formula; space group; system; theory; remark; result; experiment
La₂₂GdThO₃₂Cl₈; #99; -; DFT (r2SCAN); -; E_form -3.56 eV per atom; -
K2MgSe2; Ibam; -; r²SCAN+rVV10; -; calculated bandgap 2.98 eV; -
ZrReSi; #189; -; DFT (r2SCAN); -; "shear modulus 139 GPa; Young's modulus 345 GPa"; -
La2Ni3Ge5; Ibam; (121) surface, no spin; DFT (r2SCAN); -; vacuum work function 2.93 eV; -
Sn₁₂Ge₄Si; #227; -; DFT (r2SCAN); -; E_form 0.08 eV per atom; -
Ta₁₂Nb₃In₃N₇; #162; (0001)-oriented surface; DFT (r2SCAN); -; vacuum work function 3.99 eV; -
PdCu2Zn5; I4/mmm; -; DFT (r2SCAN); -; cell volume per atom 13.2 A^3/atom; -
Tl₄Sn₅S₁₂; #2; -; r²SCAN+rVV10; -; "crystal density 5.57 g/cm3; energy above the convex hull of competing phases 15 meV per atom; cohesive energy 3.54 eV per atom"; density = 5.57 g/cm³ (triclinic, calculated from X-ray cell)
TiO₂; #8; -; DFT (r2SCAN); -; calculated bandgap 2.85 eV; TiO2 (phase not stated): band gap = 3.2 eV (bulk)
HgZn₃Te₄; #31; (0 1 0)-oriented surface; r²SCAN+rVV10; -; "electron affinity χ from a semilocal functional 4.07 eV; depth of the valence band maximum below the vacuum level in semilocal DFT 5.25 eV"; -
alpha-PbO; -; -; optB86b-vdW; -; magnetic moment per atom 0.00 Bohr magnetons per atom; -
KAlF₄; #127; -; r²SCAN+rVV10; -; E_form -3.69 eV per atom; -
Hf₃₁RuO₆₄; #8; -; hybrid DFT (HSE06); -; calculated bandgap 2.90 eV; -
Ca₃V₂O₈; #166; (112̄3)-oriented surface; r²SCAN+rVV10; -; E_vac − E_VBM 6.63 eV; -
TaPt; #51; -; DFT-PBEsol; -; "shear modulus 119 GPa; Young's modulus 312 GPa"; -
SrZn₁₂; #191; -; DFT (r2SCAN); -; calculated bandgap 0.00 eV; -
Sr₃Nb₄O₁₂; #62; -; DFT (r2SCAN); -; E_form -3.11 eV per atom; -
Yb₆Nb₃₄C₃₉; #87; -; DFT (r2SCAN); -; B_0 272 GPa; -
Os₂TaAl; #225; (3 3 1)-oriented surface; DFT (r2SCAN); -; surface energy γ 3.46 J/m²; -
NaF; #221; -; r²SCAN+rVV10; -; E_form -2.85 eV per atom; NaF (Fm-3m): formation enthalpy = -136 kcal/mol, or -2.949 eV/atom (from solid metal and gaseous halogen)
Ti₃Ge; #82; (1 0 0)-oriented surface; DFT (r2SCAN); -; vacuum work function 3.80 eV; -
Tm₂V₂O₇; #227; -; r²SCAN+U; 4f levels left out; calculated bandgap 0.55 eV; -
K₉Al₃H₄F₁₄; #14; -; hybrid DFT (HSE06); -; calculated bandgap 5.11 eV; -
Mo3Ir; Pm-3n; (110) surface; DFT-PBEsol; -; vacuum work function 4.39 eV; -